When the gas-phase dissociative electron attachment e⁻ + TeMe(NHMe) → Te(NHMe) + CH3⁻ is calculated with PBE0-D3(BJ)//ωB97X-D3(BJ) (remark: not checked against measurements), the thermodynamic threshold (T = 0 K) is 2.16 eV.
When an In atom (bonded to 6 O; 2.85 Å from the defect) at interstitial H (charge -1; as H on metal; nearest metals Zn at 1.6 Å, In at 1.9 Å, Ga at 2.8 Å, In at 2.9 Å and In at 2.9 Å) in amorphous oxide with a metal composition of In:Ga:Zn = 1:2:1 is calculated with HSE06 on r²SCAN geometries (remark: such values missed their lab check, which had only other elements; a learned potential made the glass; usually not the lowest form at this charge), the ¹¹⁵In quadrupolar coupling constant C_Q is 156 MHz.
We ran optB88-vdW//rev-vdW-DF2 on the formation of Co(CH$_{2}$CHCH)* and H* from Co(CH$_{2}$CHCH$_{2}$)* on the Co/Si-terminated CoSi(100) slab at an initial coverage of 15.4 Si* per nm² (1.17 nm² cell) (remark: the same calculation in rev-vdW-DF2 missed its lab check on clean surfaces' barriers; the surface itself rearranges; the layer rearranges into a higher form than its reference, and a lower one may exist; the barrier may be too low, as DFT didn't follow the whole path) and found that its transition-state energy relative to the adsorbed reactant is 1.33 eV and its reverse activation barrier from the separately adsorbed products is 1.18 eV.
We ran r2SCAN on the Ni interstitial in GaP (remark: a lower state may be missing) and found that its number of unpaired electrons in the +1 charge state is 1, its number of unpaired electrons in the 0 charge state is 0.0 and its μ_Ni in the PAW sphere at defect charge state q = +1 is 0.46 Bohr magnetons.
We ran r²SCAN molecular dynamics on the recoil ejection of SiCl3 from the surface of H/Si(111) (initially one H atop each surface Si) with 5.2 × 10¹⁴ cm⁻² of added HCl (kick along the outward normal to the group SiCl3 as a whole, which has 1 Si-Si bond to the surface and whose Si lies 1.72 Å below the highest atom, 1.15 nm² cell at 0 K, one trajectory after a recoil of 6.102 eV) and found that its SiCl$_{3}$ displacement along the outward normal at t = 18.39 fs is 0.54 Å, its SiCl$_{3}$ displacement along the outward normal at t = 35.99 fs is 1.02 Å, its SiCl$_{3}$ displacement along the outward normal at t = 55.79 fs is 1.52 Å, its SiCl$_{3}$ displacement along the outward normal at t = 77.79 fs is 2.02 Å, its SiCl$_{3}$ displacement along the outward normal at t = 104.19 fs is 2.52 Å and its SiCl$_{3}$ displacement along the outward normal at t = 137.19 fs is 3.01 Å.
When the intermediate in the aqueous oxidation of the Si-Ge bond of Si(OSiH3)2(GeH3)-GeH3 (a cluster model of SiGe under its native oxide) by peracetic acid (3 further explicit waters, etchant at 1 mol/L, multistep oxidation; at this point: adduct) is calculated with B3LYP-D4/C-PCM, the Si–Ge distance to the leaving group is 2.410 Å.
We ran rev-vdW-DF2 on the loss of one H atom from adsorbed CH$_{4}$ to the Cu(111) surface, leaving CH$_{3}$* and H* (remark: this method missed its lab check) and found that its transition-state energy relative to the adsorbed reactant is 1.53 eV and its transition-state energy relative to the gas-phase reactant is 1.41 eV.
When Pt$_{3}$O$_{4}$ in Pm-3n, #223 is calculated with optB88-vdW//rev-vdW-DF2 (remark: not checked against measurements; open d shells are described poorly without a U), the ΔH$_{f}$(298 K) from Pt(s) and O$_{2}$(g, 1 bar), harmonic approximation is -0.597 eV/atom.
When a vacant Mg site in MgO (charge -2) is calculated with r2SCAN (remark: such values missed their lab check), the initial-state O 1s BE shift vs. the perfect crystal (avg. of 6 atoms, 2.2 Å from defect center) is -1.56 eV.
We ran HSE06 ΔSCF on a Hf atom (bonded to 7 O at 2.07 to 2.29 Å; 1.0 Å into the orthorhombic Hf0.5Zr0.5O2 from the interface) in a stack of orthorhombic Hf0.5Zr0.5O2(100) on amorphous Al2O3 (remark: atoms' shifts narrowly missed their lab check; one small model of the interface; the alloy is an ordered stand-in; the frozen core made Hf's shifts 21% too large in test molecules) and found that its Hf 4f core-level shift relative to the mean binding energy inside orthorhombic Hf$_{0.5}$Zr$_{0.5}$O$_{2}$ is 0.21 eV.
We ran CCSD(T)//ωB97X-D3(BJ) on gaseous YO(OH) (name: hydroxooxoyttrium) (remark: not checked against measurements) and found that its VIE is 8.74 eV, its adiabatic ionization energy (AIE) is 8.18 eV, its vertical electron affinity is 0.99 eV, its AEA is 1.09 eV and its anion VDE is 1.12 eV.
We ran r2SCAN on B at the coincidence interface of Ru(0001) with N-terminated WC-type TaN(0001) (one solute atom per 1.01 nm², matched at 16:13 surface cells, rotated by 13.9°, TaN strained by 2.2% and 2.2%) (remark: this method missed its lab check; an idealized interface, with no sites tried inside the TaN; the fracture surfaces are metastable) and found that its Rice-Wang change in work of separation per solute atom, solute on the TaN fracture surface (negative if embrittling) is -1.61 eV and its solute-induced change in the work of separation per unit area, with the solute left on the TaN fracture surface is -0.25 J m-2.
We ran rev-vdW-DF2 on Ru-doped stepped Ir(211) (one dopant atom on the Ir site 4.6 Å below the surface) (remark: this method missed its lab check on pure metals) and found that its formation energy of substitutional Ru on the Ir site (referenced to the elemental solids) is -0.17 eV.
We ran PBEsol ΔSCF on r²SCAN+rVV10 geometries on a C atom (bonded to H and 2 C) of intact adsorbed benzene on pristine (010) facet of Pnma NiSi (smallest lattice constant b) (coverage 0.89 per nm²) (remark: not checked against measurements; the thin slab distorts; the surface is metastable, as it has a lower form) and found that its core-level C 1s binding-energy shift (relative to C bonded to H and 2 C in gaseous C6H6, after adding the adsorbate-free surface's work function) is -1.51 eV.
We ran ωB97M-V/SMD//B3LYP-D4 on the third transition state in the aqueous cleavage of the B-O bond of B(OH)2-OSi(OH)3 (a cluster model of borosilicate glass) by H2PO4⁻ (3 further explicit waters, etchant at 1 mol/L, associative path; at this point: B-O breaks) and found that its B–O(leaving group) Wiberg bond index is 0.33, its IAO net charge q(B) of the central atom is 0.90 e and its net atomic charge of the leaving O from IAO population analysis is -0.82 e.
We ran rev-vdW-DF2 on SiCl$_{2}$N(CH$_{3}$)$_{2}$* → N(CH$_{3}$)$_{2}$* + SiCl$_{2}$* over the Si-terminated (011) facet of IrSi (b < a < c) (remark: not checked against measurements) and found that its reaction energy at infinite separation of the adsorbed species is 0.22 eV.